h-BN, silver substitutional on boron (Ag_B) / DD-RSH-CAM (remark: this charge state isn't settled) / shortest Ag–N bond length, q = +1: 2.14 Å / distance of the Ag atom from the lattice site, charge +1: 1.30 Å / shortest Ag–N bond length, q = 0: 2.12 Å / distance of the Ag atom from the lattice site, charge 0: 1.22 Å / shortest Ag–N bond length, q = -1: 2.16 Å / distance of the Ag atom from the lattice site, charge -1: 1.24 Å
alpha-GaN, silver interstitial (Ag_i) / DFT-HSE06 / shortest Ag–N bond length, q = +1: 2.06 Å
InAl7N8 in Cm, silver substitutional on indium (Ag_In), ordered alloy / DD-RSH-CAM / shortest Ag–N bond length, q = -2: 2.21 Å / distance of the Ag atom from the lattice site, charge -2: 0.12 Å
ScAl7N8 in Cm, silver substitutional on scandium (Ag_Sc), ordered alloy / DD-RSH-CAM / shortest Ag–N bond length, q = +4: 2.12 Å / distance of the Ag atom from the lattice site, charge +4: 0.78 Å / shortest Ag–N bond length, q = +1: 2.13 Å / distance of the Ag atom from the lattice site, charge +1: 0.04 Å / shortest Ag–N bond length, q = 0: 2.12 Å / distance of the Ag atom from the lattice site, charge 0: 0.08 Å
β-Si3N4 in P63/m, Ag on Si's site / DFT-r2SCAN (remark: this charge state isn't settled) / shortest Ag–N bond length, q = 0: 1.98 Å / distance of the Ag atom from the lattice site, charge 0: 0.14 Å / shortest Ag–N bond length, q = -1: 2.03 Å / distance of the Ag atom from the lattice site, charge -1: 0.16 Å